Computed values

According to HSE06//r²SCAN+rVV10, the reaction 1/2 O2(g) → O(surface) on GaAs(110) + 2.2 O/nm² (adsorbed on the bare surface) (1.35 nm² supercell) (remark: r2SCAN+rVV10 missed its lab check on metals; a rebuilt layer, which a real surface needn't reach) has a mean energy of reaction for building up this coverage from zero of -2.36 eV and a coverage-averaged reaction energy, 0.7 nm⁻² → this coverage of -2.78 eV. At the rev-vdW-DF2//r²SCAN+rVV10 level, the reaction O(g) → O(surface) on bare Ag(111) following oxygen adsorption, 27.8 × 10¹⁴ cm⁻² O added (0.86 nm² supercell) (remark: r2SCAN+rVV10 missed its lab check; a rebuilt layer, which a real surface needn't reach; the slab may be too thin) shows a mean energy of reaction for building up this coverage from zero of -3.40 eV. At the RPBE//r²SCAN+rVV10 level, the reaction 1/2 F2(g) → F(surface) on initially bare Au(111), after adsorbing 20.6 F per nm² (0.87 nm² cell) (remark: r2SCAN+rVV10 missed its lab check; a rebuilt layer, which a real surface needn't reach) shows a mean energy of reaction for building up this coverage from zero of -1.32 eV and a coverage-averaged reaction energy, 13.7 nm⁻² → this coverage of -1.36 eV. According to rev-vdW-DF2//r²SCAN+rVV10, the reaction H2O(g) → O(surface) + H2(g) on H-passivated Ge(111), one H per top Ge, with 21.7 nm⁻² O added by adsorption (1.25 nm² supercell) (remark: r2SCAN+rVV10 missed its lab check on metals; a rebuilt layer, which a real surface needn't reach) has a mean energy of reaction for building up this coverage from zero of -0.09 eV. According to rev-vdW-DF2//r²SCAN+rVV10, the reaction N(surface) + 3 HF(g) → 3 F(surface) + NH3(g) on (10-10) surface of GaN, capped with one F per top-layer Ga and one H per top-layer N, after removal of 3.0 N per nm² with 3 F put in place of each (0.99 nm² supercell) (remark: not checked against measurements; a rebuilt layer, which a real surface needn't reach) has a mean energy of reaction for building up this coverage from zero of -1.25 eV and a coverage-averaged reaction energy, 2.0 nm⁻² → this coverage of -1.57 eV. At the r²SCAN+rVV10 level, the reaction OH(surface) + 1/2 Cl2(g) → Cl(surface) + 1/2 O2(g) + 1/2 H2(g) on hydroxylated α-Al2O3(1-102), with 4.1 terminal OH and 4.1 bridging OH per nm², after replacing 8.2 OH per nm² by Cl (1.22 nm² supercell) (remark: not checked against measurements; a rebuilt layer, which a real surface needn't reach; the starting surface has a lower form) shows a mean energy of reaction for building up this coverage from zero of 1.83 eV. According to rev-vdW-DF2//r²SCAN+rVV10, the reaction H(surface) + HBr(g) → Br(surface) + H2(g) on 4H-SiC(0001), with one H on each top Si atom, after replacing 1.0 H per nm² by Br (0.98 nm² cell) (remark: r2SCAN+rVV10 missed its lab check on metals; on the hexagonally stacked one of this polytype's two terraces) has a mean energy of reaction for building up this coverage from zero of -0.92 eV. According to r²SCAN+rVV10, the reaction 1/2 I2(g) → I(surface) on clean (2×2) adatom-reconstructed Si(111) surface, with rest atoms, after uptake of 7.8 I atoms/nm² (1.53 nm² supercell) (remark: this method missed its lab check on metals; a rebuilt layer, which a real surface needn't reach) has a mean energy of reaction for building up this coverage from zero of -1.70 eV and a coverage-averaged reaction energy, 5.2 nm⁻² → this coverage of -1.19 eV. At the r²SCAN+rVV10 level, the reaction HCl(g) → HCl(surface, split or whole) on β-Si3N4(0001) with 6.0 OH and 6.0 NH per nm², after adsorbing 0.7 HCl per nm² (1.50 nm² supercell) (remark: not checked against measurements; the starting surface has a lower form) shows a mean energy of reaction for building up this coverage from zero of -0.56 eV. According to HSE06//r²SCAN+rVV10, the reaction O(surface) + Br2(g) → 2 Br(surface) + 1/2 O2(g) on rearranged bare monoclinic ZrO2(001) after replacement of 2.8 O/nm² with 2 Br each (1.07 nm² supercell) (remark: not checked against measurements; a rebuilt layer, which a real surface needn't reach) has a mean energy of reaction for building up this coverage from zero of -0.03 eV. At the RPBE//r²SCAN+rVV10 level, the reaction HF(g) → F(surface) + 1/2 H2(g) on initially bare ZrN(100), after adsorbing 14.3 F per nm² (0.84 nm² cell) (remark: not checked against measurements; a rebuilt layer, which a real surface needn't reach; the slab may be too thin) shows a mean energy of reaction for building up this coverage from zero of -1.43 eV. At the rev-vdW-DF2//r²SCAN+rVV10 level, the reaction 1/2 S2(g) → S(surface) on initially bare Al(100), after adsorbing 3.1 S per nm² (1.27 nm² cell) (remark: r2SCAN+rVV10 missed its lab check; a rebuilt layer, which a real surface needn't reach) shows a mean energy of reaction for building up this coverage from zero of -2.63 eV and a coverage-averaged reaction energy, 0.8 nm⁻² → this coverage of -2.68 eV. According to (RPA+rSE)@PBEsol//r²SCAN+rVV10, the reaction HF(g) → HF(surface, split or whole) on diamond(111), with one H on each top C atom, after adsorbing 6.8 HF per nm² (0.88 nm² supercell) (remark: r2SCAN+rVV10 missed its lab check on metals; a rebuilt layer, which a real surface needn't reach) has a mean energy of reaction for building up this coverage from zero of 0.05 eV. At the r²SCAN+rVV10 level, the reaction HF(g) → F(surface) + 1/2 H2(g) on initially bare Cu(100), after adsorbing 11.8 F per nm² (1.01 nm² cell) (remark: this method missed its lab check; a rebuilt layer, which a real surface needn't reach) shows a mean energy of reaction for building up this coverage from zero of -0.31 eV. At the RPBE//r²SCAN+rVV10 level, the reaction O(surface) + H2S(g) → S(surface) + H2O(g) on initially bare rutile GeO2(110), after replacing 5.6 O per nm² by S (1.07 nm² supercell) (remark: not checked against measurements; a rebuilt layer, which a real surface needn't reach; sensitive to the slab's thickness) shows a mean energy of reaction for building up this coverage from zero of 0.01 eV and a coverage-averaged reaction energy, 3.7 nm⁻² → this coverage of -0.03 eV. At the r²SCAN+rVV10 level, the reaction NH3(g) → N(surface) + 3/2 H2(g) on initially bare Nb(110), after adsorbing 4.3 N per nm² (0.92 nm² cell) (remark: this method missed its lab check) shows a mean energy of reaction for building up this coverage from zero of -2.08 eV.